Mn substituting for Al at the Σ3 (112)[1-10] symmetric tilt grain boundary in L12 Al3Sc (substituting for Al 2.8 Å from the boundary plane, one solute atom per 1.64 nm²) was studied in r²SCAN (remark: not checked against measurements), where its segregation energy from substitutional solution in the Al3Sc bulk (negative when the solute is bound) equals -0.06 eV.